We ran DFT-r2SCAN on a (103)-oriented surface of Hf2Ta2Rh (I4/mmm) and found that its work function is 3.9 eV. We ran DFT-r2SCAN on a (20-1)-oriented surface of Hf2CoAs (P2_1/m) and found that its work function is 3.8 eV. We ran r2SCAN+rVV10 on the (0001) surface of Y5CuPb3 (P63/mcm) and found that its work function is 2.8 eV. When a (170)-oriented surface of Sc5Rh2Ga4 (Pbam) is calculated with DFT-r2SCAN, the work function is 3.9 eV. When a (010)-oriented surface of Na3InBi2 (P2_1/c) is calculated with r2SCAN+rVV10, the work function is 3.4 eV. When a (10-12)-oriented surface of Ti4AlC3 (P6_3/mmc) is calculated with DFT-r2SCAN, the work function is 3.5 eV. We ran DFT-r2SCAN on a (170)-oriented surface of Tb2Zn2Ga3 (Cmcm) and found that its work function is 3.9 eV. We ran DFT-r2SCAN on a (010)-oriented surface of La7Pb3O2 (Cmmm) and found that its work function is 2.8 eV.